Mg_In at the TiN(001)/InP(001) interface, 1.43×10¹⁴ per cm²; r2SCAN (remark: a nearly equal site gives another shift; a lone dopant may differ; an idealized interface; this method failed its lab check on Si and Ge); ΔE (substituting for In in bulk InP, relative to the main interface site): 0.63 eV; ΔE (replacing In in InP atomic layer 6, with respect to the main interface site): 0.42 eV; relative energy E_rel at the indium site in the 4th atomic plane of InP (main interface site as reference): 0.10 eV; substitutional impurity energy on the indium site in the second atomic plane of InP, referenced to the principal interface site: 0.00 eV
Si(111)/Ti5Si3(0001) heterointerface with N atoms occupying Si sites, 1.95×10¹⁴ per cm²; r2SCAN (remark: another sort of site lies lower; the contact is strongly strained; a lone dopant may differ; an idealized interface; this method failed its lab check); E_rel of the interface interstitial vs. the main interface site: -0.88 eV; energy of an interstitial in bulk Ti5Si3 relative to the main interface site: -1.21 eV; ΔE (substituting for Si in bulk Ti5Si3, relative to the main interface site): 3.82 eV
substitutional S on the P site at the Au(001)/InP(001) interface, 1.43×10¹⁴ per cm²; HSE06 (remark: a lone dopant may differ; an idealized interface; the same calculation in r2SCAN failed its lab check on Si and Ge); ΔE (substituting for P in bulk InP, relative to the main interface site): 0.82 eV; relative energy E_rel at the phosphorus site in the 4th atomic plane of InP (main interface site as reference): 0.29 eV; substitutional impurity energy on the phosphorus site in the second atomic plane of InP, referenced to the principal interface site: 0.00 eV
Bi in place of Si at the interface of WSi2(110) on Si(111), 1.95×10¹⁴ per cm²; HSE06 (remark: the contact is strongly strained; a lone dopant may differ; an idealized interface; the same calculation in r2SCAN failed its lab check); total energy with the impurity replacing Si in the interior of Si minus that with it at the main interface site: 1.04 eV; E(Si site, 3rd atomic layer of Si) − E(main interface site): 0.35 eV; energy at the substitutional site in the second Si atomic layer relative to the main interface site: 0.20 eV; energy with respect to the main interfacial site when replacing Si in the first atomic layer of silicon: 0.00 eV; ΔE (substituting for Si in bulk WSi2, relative to the main interface site): 4.46 eV
In0.25Ga0.75N on (0001) GaN with S substitution for N at the interface, 2.85×10¹⁴ per cm²; HSE06; ΔE (substituting for N in bulk GaN, relative to the main interface site): 0.49 eV; energy with respect to the main interfacial site when replacing nitrogen in the first atomic layer of In0.25Ga0.75N: 0.00 eV; ΔE (substituting for N in bulk In0.25Ga0.75N, relative to the main interface site): 0.12 eV
As in place of Si at the interface of TiN(111) on Si(111), 1.95×10¹⁴ per cm²; r2SCAN (remark: a lone dopant may differ; an idealized interface; this method failed its lab check); total energy with the impurity replacing Si in the interior of Si minus that with it at the main interface site: 0.98 eV; E(Si site, 6th atomic layer of Si) − E(main interface site): 0.86 eV; E(Si site, 3rd atomic layer of Si) − E(main interface site): 0.00 eV; energy at the substitutional site in the second Si atomic layer relative to the main interface site: 0.59 eV; energy with respect to the main interfacial site when replacing Si in the first atomic layer of silicon: 0.46 eV
interstitial Cu at the Ge/Si0.25Ge0.75(001) interface, 1.59×10¹⁴ per cm²; r2SCAN (remark: another sort of site lies lower; the alloy is an ordered stand-in); ΔE (substituting for Ge in bulk Si0.25Ge0.75, relative to the main interface site): -0.35 eV; energy of an interstitial in bulk Si0.25Ge0.75 relative to the main interface site: -0.01 eV; ΔE (substituting for Si in bulk Si0.25Ge0.75, relative to the main interface site): -0.37 eV; E_rel of the interface interstitial vs. the main interface site: 0.00 eV; energy with respect to the main interfacial site when replacing Ge in the first atomic layer of germanium: -0.48 eV; energy at the substitutional site in the second Ge atomic layer relative to the main interface site: -0.51 eV
NiGe(001) contact to Ge(001) with aluminum substituted for germanium at the interface, 1.03×10¹⁴ per cm²; r2SCAN (remark: the contact is strongly strained; an idealized interface; this method failed its lab check); total energy with the impurity replacing Ge in the interior of Ge minus that with it at the main interface site: 0.80 eV; E(Ge site, 7th Ge atomic layer) − E(main interface site): 0.76 eV; E(Ge site, 3rd atomic layer of Ge) − E(main interface site): 0.47 eV; energy with respect to the main interfacial site when replacing Ge in the first atomic layer of germanium: 0.22 eV; substitutional impurity energy on the germanium site in the second atomic plane of NiGe, referenced to the principal interface site: 0.08 eV; energy difference (Ge site in the 3rd atomic plane of NiGe minus main interface site): 0.00 eV
Tl substituting for Ge or Si at the Ge/Si(110) heterointerface, 1.59×10¹⁴ per cm²; r2SCAN; energy at the substitutional site in the second Ge atomic layer relative to the main interface site: 0.00 eV; total energy with the impurity replacing Ge in the interior of Ge minus that with it at the main interface site: -0.04 eV
interfacial Te occupying the Si site in the C54-TiSi2(010)/Si(001) contact, 1.35×10¹⁴ per cm²; r2SCAN (remark: a nearly equal site gives another shift; the contact is strongly strained; an idealized interface; this method failed its lab check); substitutional impurity energy on the Si site in bulk C54-TiSi2, relative to the main interface site: 0.66 eV
As_Ge or As_Si at the interface between Si and the Si0.75Ge0.25(001) substrate, 1.66×10¹⁴ per cm²; r2SCAN (remark: the alloy is an ordered stand-in); ΔE (substituting for Si in bulk Si0.75Ge0.25, relative to the main interface site): 0.07 eV; ΔE (substituting for Ge in bulk Si0.75Ge0.25, relative to the main interface site): 0.01 eV; ΔE (replacing Ge in Si0.75Ge0.25 atomic layer 6, with respect to the main interface site): 0.01 eV; energy difference (Ge site in the 3rd atomic plane of Si0.75Ge0.25 minus main interface site): 0.02 eV; substitutional impurity energy on the germanium site in the second atomic plane of Si0.75Ge0.25, referenced to the principal interface site: 0.02 eV; energy with respect to the main interfacial site when replacing silicon in the first atomic layer of Si0.75Ge0.25: 0.05 eV
tellurium replacing nitrogen at the TiN(111)-on-GaN(10-10) interface, 3.03×10¹⁴ per cm²; r2SCAN (remark: the contact is strongly strained; a lone dopant may differ; an idealized interface; this method failed its lab check on Si and Ge); ΔE (substituting for N in bulk GaN, relative to the main interface site): 3.82 eV; ΔE (replacing N in GaN atomic layer 6, with respect to the main interface site): 3.52 eV; energy difference (N site in the 3rd atomic plane of GaN minus main interface site): 1.99 eV; energy with respect to the main interfacial site when replacing nitrogen in the first atomic layer of GaN: 0.77 eV; energy with respect to the main interfacial site when replacing nitrogen in the first atomic layer of TiN: 0.00 eV; ΔE (substituting for N in bulk TiN, relative to the main interface site): 5.32 eV
Zr_Ni at the NiSi(001)/Si(001) interface, 1.12×10¹⁴ per cm²; HSE06 (remark: another sort of site lies lower; the contact is strongly strained; an idealized interface; the same calculation in r2SCAN failed its lab check); energy difference (Ni site in the 3rd atomic plane of NiSi minus main interface site): 0.00 eV; ΔE (substituting for Ni in bulk NiSi, relative to the main interface site): 2.63 eV
Si(111)/Y3Si5(0001) heterointerface with S atoms occupying Si sites, 1.3×10¹⁴ per cm²; r2SCAN (remark: a lone dopant may differ; an idealized interface; this method failed its lab check); ΔE (substituting for Si in bulk Y3Si5, relative to the main interface site): -0.06 eV
Tl_Ge at the GaAs/Ge(110) heterointerface, 1.46×10¹⁴ per cm²; r2SCAN; total energy with the impurity replacing Ge in the interior of Ge minus that with it at the main interface site: 0.14 eV; ΔE vs. main interface site (substitutional, Ge atomic layer 4): 0.13 eV; energy at the substitutional site in the second Ge atomic layer relative to the main interface site: 0.11 eV; energy with respect to the main interfacial site when replacing Ge in the first atomic layer of germanium: 0.00 eV
C in place of Ge at the interface of NiGe(101) on Ge(111), 1.79×10¹⁴ per cm²; HSE06 (remark: another sort of site lies lower; a lone dopant may differ; an idealized interface; the same calculation in r2SCAN failed its lab check); total energy with the impurity replacing Ge in the interior of Ge minus that with it at the main interface site: 0.42 eV; E(Ge site, 3rd atomic layer of Ge) − E(main interface site): 0.17 eV; energy with respect to the main interfacial site when replacing germanium in the first atomic layer of NiGe: 0.00 eV; E_rel of the interface interstitial vs. the main interface site: -0.46 eV; ΔE (substituting for Ge in bulk NiGe, relative to the main interface site): 1.10 eV
Cu as an interstitial at the interface of Si0.5Ge0.5 on Si(001), 1.69×10¹⁴ per cm²; r2SCAN (remark: another sort of site lies lower; the alloy is an ordered stand-in); energy change on moving from the main interface site to an interstitial site in the bulk of silicon: 0.01 eV; E_rel of the interface interstitial vs. the main interface site: 0.00 eV; substitutional impurity energy on the silicon site in the second atomic plane of Si0.5Ge0.5, referenced to the principal interface site: 0.07 eV; energy of an interstitial in bulk Si0.5Ge0.5 relative to the main interface site: 0.28 eV; ΔE (substituting for Si in bulk Si0.5Ge0.5, relative to the main interface site): -0.01 eV
F_i at the PtSi(110)/Si0.5Ge0.5(111) interface, 1.25×10¹⁴ per cm²; r2SCAN (remark: another sort of site lies lower; a lone dopant may differ; an idealized interface; this method failed its lab check); energy of an interstitial in bulk Si0.5Ge0.5 relative to the main interface site: 1.38 eV; E_rel of the interface interstitial vs. the main interface site: 0.00 eV; energy difference (Si site in the 3rd atomic plane of PtSi minus main interface site): 0.04 eV; ΔE (substituting for Pt in bulk PtSi, relative to the main interface site): 1.44 eV; energy of an interstitial in bulk PtSi relative to the main interface site: 2.45 eV
interstitial hydrogen at the interface of GaP grown on (001)-oriented silicon, 1.69×10¹⁴ per cm²; r2SCAN; energy change on moving from the main interface site to an interstitial site in the bulk of silicon: 0.06 eV; E_rel of the interface interstitial vs. the main interface site: 0.00 eV; energy of an interstitial in bulk GaP relative to the main interface site: 0.42 eV
Ge in place of Al or Ga at the interface of Al0.25Ga0.75N on GaN(0001), 2.85×10¹⁴ per cm²; HSE06; ΔE (substituting for Ga in bulk GaN, relative to the main interface site): -0.04 eV; energy difference (Ga site in the 3rd atomic plane of GaN minus main interface site): 0.00 eV; energy with respect to the main interfacial site when replacing gallium in the first atomic layer of GaN: 0.02 eV; ΔE (substituting for Al in bulk Al0.25Ga0.75N, relative to the main interface site): 0.03 eV
substitutional Sn on the Al, Ga or In site at the In0.5Al0.5As/In0.5Ga0.5As(001) heterointerface, 1.44×10¹⁴ per cm²; r2SCAN; ΔE (substituting for In in bulk In0.5Ga0.5As, relative to the main interface site): -0.02 eV; ΔE (substituting for Ga in bulk In0.5Ga0.5As, relative to the main interface site): -0.05 eV; energy on the In site in the eighth atomic layer of In0.5Ga0.5As relative to the main interface site: -0.02 eV; relative energy E_rel at the gallium site in the 4th atomic plane of In0.5Ga0.5As (main interface site as reference): 0.00 eV; substitutional impurity energy on the gallium site in the second atomic plane of In0.5Ga0.5As, referenced to the principal interface site: 0.02 eV; energy with respect to the main interfacial site when replacing indium in the first atomic layer of In0.5Al0.5As: 0.07 eV
S in place of Si at the interface of SiO2 on Si(110), abrupt model, 1.59×10¹⁴ per cm²; r2SCAN (remark: another sort of site lies lower; energies inside the oxide are probably several eV too high; an idealized interface; this method failed its lab check); total energy with the impurity replacing Si in the interior of Si minus that with it at the main interface site: 1.84 eV; energy change on moving from the main interface site to an interstitial site in the bulk of silicon: 1.73 eV; energy change on moving the impurity from the main interface site to a lattice site in the fifth silicon atomic layer: 1.87 eV; E(Si site, 3rd atomic layer of Si) − E(main interface site): 1.69 eV; energy with respect to the main interfacial site when replacing Si in the first atomic layer of silicon: 0.00 eV; energy of the dopant on an interfacial O site with respect to the main interface site: -1.19 eV
interstitial Br at the Si/Si0.75Ge0.25(001) interface, 1.66×10¹⁴ per cm²; HSE06 (remark: the alloy is an ordered stand-in); energy of an interstitial in bulk Si0.75Ge0.25 relative to the main interface site: 0.00 eV; E_rel of the interface interstitial vs. the main interface site: 0.00 eV; energy change on moving from the main interface site to an interstitial site in the bulk of silicon: 0.04 eV
Si(111)/MoSi2(110) heterointerface with Bi atoms occupying Si sites, 1.95×10¹⁴ per cm²; r2SCAN (remark: the contact is strongly strained; a lone dopant may differ; an idealized interface; this method failed its lab check); total energy with the impurity replacing Si in the interior of Si minus that with it at the main interface site: 1.05 eV; E(Si site, 6th atomic layer of Si) − E(main interface site): 0.99 eV; E(Si site, 3rd atomic layer of Si) − E(main interface site): 0.87 eV; energy with respect to the main interfacial site when replacing Si in the first atomic layer of silicon: 0.39 eV; energy with respect to the main interfacial site when replacing silicon in the first atomic layer of MoSi2: 0.00 eV; ΔE (substituting for Si in bulk MoSi2, relative to the main interface site): 3.95 eV